Q: What does DFT (r2SCAN) give for tetragonal KCoFeSe2 (No. 119)?
A: The density is 4.95 g/cm³, the energy above competing phases is 95 meV/atom, the cohesive energy is 3.71 eV/atom and the states at Fermi level is 0.36 per eV per atom.